Simulation summary

K2PtNp3O12 [#166] by r²SCAN+U -> n(K 3p) per atom summed over filled states 6.0, K 3p-band center vs. VBM (occupied states) -12.95 eV, n(Pt 5d) per atom summed over filled states 7.4, Pt 5d-band center vs. VBM (occupied states) -3.74 eV, n(Np 6d) per atom summed over filled states 1.6, Np 6d-band center vs. VBM (occupied states) -3.72 eV